First-principles data

Within DFT (PBEsol), SmSbTe in P4/nmm, tetragonal is found to have a ρ_calc of 7.90 g/cm3 and a DOS(E_F) of 0.23 per eV per atom.
Within DFT (PBE), Ba3Tm4O9 in R3, rhombohedral (gap: HSE06, wavelength: 589, thickness: 500) (remark: 4f levels left out) is found to have a computed Kane energy E_P of the lowest direct interband transition of 1.10 eV.